First-principles data

crystal  space group  case  functional  remark  result
Ta$_4$N$_3$  I4/mmm, no. 139  C in an interstitial position, under 1 bar each of CH4 and H2, if no compound forms  r²SCAN  not checked against measurements; beyond the dilute limit, so only a formal value  log₁₀ solubility of C (C/host atomic ratio) at 400 °C 0.1; log₁₀ solubility of C (C/host atomic ratio) at 800 °C 1.9
hafnium (Hf)  P6$_3$/mmc, no. 194  one carbon atom captured by a single vacancy, vacancies in equilibrium, under 1 bar each of CH4 and H2, if no compound forms  r²SCAN+rVV10 on rescaled r²SCAN geometries  not checked against measurements; a site further from the vacancy may bind it more; beyond the dilute limit, so only a formal value  log₁₀ solubility of C (C/host atomic ratio) at 800 °C -0.3